Computed values

Within DFT-PBEsol, VTaC₂ (space group P4/mmm, no. 123) is found to have a density of states within about 0.4 eV of the Fermi energy of 0.504 states/eV per atom. HfZr₇C₅N₃ (space group Cm, no. 8) was studied in DFT-PBEsol, where its density of states within about 0.4 eV of the Fermi energy equals 0.231 states/eV per atom and its alloy formation enthalpy from the C2/m parent compounds HfZr₇N₈ and HfZr₇C₈ equals -45.67 meV/atom. As_Si in Mn₄Si₃Ge (space group R3, no. 146) (16.7% As) was studied in DFT-r2SCAN, where its density of states within about 0.4 eV of the Fermi energy equals 0.420 states/eV per atom, its spin polarization near EF equals -21.53 %, its net μ_spin per cell equals 16.55 μ_B and its largest atomic spin magnetic moment equals 2.452 μ_B. A neutral Ti interstitial in Ti3NiSi4 (space group Pm) (32-atom cell) was studied in DFT-PBEsol (remark: doubtful: the average over energy may be far from the value at the Fermi level itself, and can even change the other way), where its density of states within about 0.4 eV of the Fermi energy equals 0.536 states/eV per atom. Within DFT-PBEsol, a neutral Ti vacancy in Be4TiV (space group F-43m) (24-atom cell) is found to have a density of states within about 0.4 eV of the Fermi energy of 0.815 states/eV per atom, a net μ_spin per cell of 0.004 μ_B and a largest atomic spin magnetic moment of 0.001 μ_B. Within WC, Hf₄CN₃ (space group Pm3̄m, no. 221) is found to have a density of states within about 0.4 eV of the Fermi energy of 0.261 states/eV per atom. Within AM05, Sb substituting for Sn in rock-salt SnP (space group Fm-3m) (1 in 16) is found to have a density of states within about 0.4 eV of the Fermi energy of 0.336 states/eV per atom. Within DFT-r2SCAN, W₂Mo (space group P3̄m1, no. 164) is found to have a density of states within about 0.4 eV of the Fermi energy of 0.478 states/eV per atom. TaZrTe₂S₂ (space group P2/m, no. 10) was studied in DFT (LDA), where its density of states within about 0.4 eV of the Fermi energy equals 0.481 states/eV per atom. Within DFT-PBEsol, As_Ge (next to 2 Pb and 2 Si) in PbSi₂Ge₃ (space group Imm2, no. 44) (16.7% As) is found to have a density of states within about 0.4 eV of the Fermi energy of 0.249 states/eV per atom. Within WC, V_Lu (q = 0) in LuCu₅ (space group I4̄m2, no. 119) (under -2% of biaxial strain in the (001) plane, 24-atom cell) is found to have a density of states within about 0.4 eV of the Fermi energy of 0.434 states/eV per atom. Within optB88-vdW, LaCuGa₃ (space group I4mm, no. 107) is found to have a density of states within about 0.4 eV of the Fermi energy of 0.330 states/eV per atom. Ni_Zn in Be₄PdZn (space group F4̄3m, no. 216) (1 in 4) was studied in DFT-PBE, where its density of states within about 0.4 eV of the Fermi energy equals 0.182 states/eV per atom. Within PBE+D3, Pb_Sn in KSnO₃ (space group P4mm, no. 99) (12.5% Pb) (remark: doubtful) is found to have a density of states within about 0.4 eV of the Fermi energy of 0.764 states/eV per atom. Within vdW-DF2, TiV₃O₈ (space group P2/m, no. 10) is found to have a density of states within about 0.4 eV of the Fermi energy of 0.451 states/eV per atom, a spin polarization near EF of 94.38 % and a largest atomic spin magnetic moment of 1.177 μ_B. Bᵢ (q = 0) in AlB2-type zirconium diboride (24-atom cell) was studied in DFT (LDA), where its density of states within about 0.4 eV of the Fermi energy equals 0.158 states/eV per atom. Bi substituting for Zr in ZrTi2N3 (space group P-3m1) (1 in 4) was studied in DFT-r2SCAN, where its density of states within about 0.4 eV of the Fermi energy equals 0.367 states/eV per atom. Within DFT-PBEsol, V_Ta (q = 0) in TaWC₂ (space group Pmm2, no. 25) (32-atom cell) is found to have a density of states within about 0.4 eV of the Fermi energy of 0.465 states/eV per atom. B1 tantalum carbide was studied in TPSS, where its density of states within about 0.4 eV of the Fermi energy equals 0.305 states/eV per atom. Within PBE+D3(BJ), CsNa₃ (space group P4/mmm, no. 123) is found to have a density of states within about 0.4 eV of the Fermi energy of 0.684 states/eV per atom. Within DFT-PBE, S_C in Ta₂W₃CN₄ (space group P6̄m2, no. 187) (1 in 4) is found to have a density of states within about 0.4 eV of the Fermi energy of 0.374 states/eV per atom. Within DFT-PBE, Fe₂Co₆PdPtNi₆ (space group I4̄2m, no. 121) is found to have a density of states within about 0.4 eV of the Fermi energy of 1.124 states/eV per atom, a spin polarization near EF of -53.09 % and a largest atomic spin magnetic moment of 2.613 μ_B. Ag_Tl in TlBi₂ (space group P6/mmm, no. 191) (1 in 12) was studied in SCAN (remark: doubtful), where its density of states within about 0.4 eV of the Fermi energy equals 0.385 states/eV per atom. Ga_In in Li₂PdIn (space group F4̄3m, no. 216) (1 in 8) was studied in PW91, where its density of states within about 0.4 eV of the Fermi energy equals 0.372 states/eV per atom.